| Compound | Space group | Case | Method | Remark | Result |
|---|---|---|---|---|---|
| ordered In0.5Ga0.5AlSe3 | P-3m1 | +3% equibiaxial strain in (10-10), other strain components zero | PBE+D3(BJ) | - | mean distance to the nearest neighbour 2.540 Å; shortest distance from Al to its first shell of neighbours 2.388 Å; longest distance from Al to its first shell of neighbours 2.476 Å |
| Pt2PdIrSi4 | Pm | on the lattice of Pt2PdNiSi4 | PBEsol | - | mean distance to the nearest neighbour 2.392 Å; mean distance from the Ir site to its 10 nearest neighbours 2.598 Å |
| TiSn3S8 | - | ultrathin sheet, lattice fixed to that of ZrSn3S8 | r2SCAN | - | mean distance to the nearest neighbour 2.534 Å; height between the outermost atoms 2.909 Å; mean distance from the Ti site to its 6 nearest neighbours 2.483 Å |
| Nb2WVO8 | C2/m | +1.6% biaxial strain in the (100) plane, other dimensions held | PBE | not the ground state | mean distance to the nearest neighbour 2.011 Å; shortest distance from O to its first shell of neighbours 1.972 Å; longest distance from O to its first shell of neighbours 2.088 Å |
| W4Se5Te3 | P3m1 | -1.5% uniaxial strain along [1-100], other dimensions held | PBE+D3(BJ) | - | mean distance to the nearest neighbour 2.588 Å; shortest distance from Te to its first shell of neighbours 2.691 Å; longest distance from Te to its first shell of neighbours 2.707 Å |
| Sc6FeSb2 | P-62m | -3% equibiaxial strain in (0001), other strain components zero | PBEsol | - | mean distance to the nearest neighbour 2.742 Å; shortest distance from Fe to its first shell of neighbours 2.567 Å; longest distance from Fe to its first shell of neighbours 2.567 Å |
| triiron silicide | Pm-3n | lattice fixed to that of V3Si | PBEsol | - | mean distance to the nearest neighbour 2.393 Å; mean distance from the Fe site to its 14 nearest neighbours 2.702 Å |
| NaV2S4 | P2/m | on the lattice of NaCr2S4 | PBE | - | mean distance to the nearest neighbour 2.467 Å; mean distance from the V site to its 6 nearest neighbours 2.409 Å |
| GeSe | - | sheet, +3% biaxial strain in its plane | PBEsol | - | mean distance to the nearest neighbour 2.497 Å; height between the outermost atoms 2.586 Å; shortest distance from Ge to its first shell of neighbours 2.497 Å; longest distance from Ge to its first shell of neighbours 2.686 Å |
| CrMoN2 | R-3m | lattice fixed to that of CrNbN2 | PBEsol | - | mean distance to the nearest neighbour 2.088 Å; mean distance from the Mo site to its 6 nearest neighbours 2.170 Å |
| Hf3Zr3N4 | C2/m | +3% uniaxial strain along [001], other dimensions held | PBE | - | mean distance to the nearest neighbour 2.288 Å; shortest distance from Zr to its first shell of neighbours 2.282 Å; longest distance from Zr to its first shell of neighbours 2.348 Å |
| ZrTi3NbN5 | I4mm | +2.4% equibiaxial strain in (001), other strain components zero | r2SCAN | - | mean distance to the nearest neighbour 2.128 Å; shortest distance from Zr to its first shell of neighbours 2.220 Å; longest distance from Zr to its first shell of neighbours 2.250 Å |